Calculated properties

Formula & Space group & Method & Remark & Result \\
\hline
orthorhombic V$_{5}$P$_{6}$ & Cmmm, no. 65 & SOGGA & doubtful: it includes the strain energy of another functional's geometry & formation energy -0.43 eV/atom \\
hexagonal GdGa$_{2}$ & P6/mmm, no. 191 & PBEsol+SOC & - & computed energy gap 0.00 eV \\